First-principles data

According to HSE06 ΔSCF on r²SCAN+rVV10 geometries, a Cl atom (in Cl3Si; bonded to Si, and to Al of the surface; Cl-Si 2.14 Å, Cl-surface Al 2.42 Å) of the adsorbed product of the step Si2Cl6 → SiCl3* + SiCl3* (SiCl3 = trichlorosilyl) on AlN(10-10) (clean surface) (coverage 1.08 per nm²) (remark: its lab check passed, but had no case like this; the product may have lower forms) has a core-level Cl 2p3/2 binding energy (from the vacuum level of the adsorbate-free surface, calibrated to one measured line) of 205.74 eV.